DFT results

| crystal | symmetry | case | theory | N adsorption energy (RPBE) [eV] |
|---|---|---|---|---|
| BaCdO | P4/nmm | (001) face | RPBE | 2.18 |
| Mg3MnCo4Ni | Imma | (010) face | RPBE | -0.42 |